DFT results

CrGa12Al6 (space group P-1, #2); r²SCAN; electronic DOS at the Fermi energy 0.35 per eV per atom
Y3Ir2Ag (space group P4/mmm); r²SCAN; NN Y–Ir separation 2.93 angstrom; NN Y–Ag separation 3.16 angstrom
C14H26MgO20S2 (space group P-1); HSE; theoretical lowest direct bandgap 4.01 eV; theoretical band gap including spin-orbit coupling 4.01 eV
ScAg3Au (space group Cm); r²SCAN; interband part of Im ε(ω) at a photon energy of 0.5 eV 16; interband part of Im ε(ω) at a photon energy of 0.75 eV 11; interband part of Im ε(ω) at a photon energy of 1 eV 16; interband part of Im ε(ω) at a photon energy of 1.25 eV 35; interband part of Im ε(ω) at a photon energy of 1.5 eV 42; interband part of Im ε(ω) at a photon energy of 2 eV 19
Cs4PoS (space group P4/mmm, #123); r²SCAN+rVV10; electron density-of-states effective mass 0.34 m0; electron effective density of states (Nc) at room temperature 5.1e+18 cm^-3; spacing of the two lowest CBs 0.64 eV; effective mass (holes) 3.3 m0; valence-band density-of-states effective mass 5.0 m0; effective density of states at the valence band edge at room temperature 2.8e+20 cm^-3
ZrNbBi (space group I4/mmm, #139); r²SCAN; Zr 4d projected DOS at the Fermi level (states/eV per Zr atom) 0.77; Nb 4d projected DOS at the Fermi level (states/eV per Nb atom) 0.60; Bi 6s projected DOS at the Fermi level (states/eV per Bi atom) 0.010; Bi 6p projected DOS at the Fermi level (states/eV per Bi atom) 0.10
Na2BaSiO4 (space group I-42m, #121); r²SCAN; r2SCAN Eg w/o SOC 4.72 eV
Ca6As3P (space group P21/c); r²SCAN+rVV10; Bader volume averaged over Ca sites 16.0 Å^3; Bader volume averaged over As sites 49.3 Å^3; Bader volume averaged over P sites 42.6 Å^3
Ca3PdAl3Si2 (space group P-62m); r²SCAN; Vzz at the Ca nucleus -0.46 ×10²¹ V/m²; electric field gradient asymmetry η at the calcium nucleus 0.46; absolute value of eQV_zz/h at the calcium nucleus 0.449 MHz; maximum calcium nuclear quadrupole resonance (NQR) frequency 0.094 MHz; Vzz at the Pd nucleus 0.57 ×10²¹ V/m²; electric field gradient asymmetry η at the palladium nucleus 0.00
C13H9ClOS (space group P21); r²SCAN+rVV10; effective mass of holes in the b direction 1.3 m0; hole effective mass along [100] 21 m0
MgNb2S4 (space group Pnnm, #58); r²SCAN; hole effective mass along [001] 0.48 m0; effective mass of holes in the b direction 0.59 m0; hole effective mass along [100] 0.60 m0
ordered NbSeI0.5Br0.5 (space group Imm2, #44); r²SCAN+rVV10; theoretical direct band gap with SOC 0.29 eV
CsKUCl6 (space group P-31c); r²SCAN+U; on-site magnetic moment m_U 1.89 μB
C13H20ClGaN2O2 (space group P-1, #2); HSE; theoretical lowest direct bandgap 3.92 eV; theoretical band gap including spin-orbit coupling 3.92 eV
C14H15BrO3 (space group P21, #4); HSE; theoretical energy band gap 4.2 eV
Nb3GeC2 (space group P63/mmc, #194); r²SCAN; real part of the dielectric constant at a wavelength of 633 nm -2.8; dielectric loss factor ε″ at 633 nm wavelength 22